Calculated properties

We ran rSCAN on Ag3Pb (Fm-3m, No. 225) (remark: doubtful: the cell and its end members may not have kept one structure) and found that its alloy formation energy referenced to the Im-3m phases of lead and silver is 58.50 meV atom⁻¹.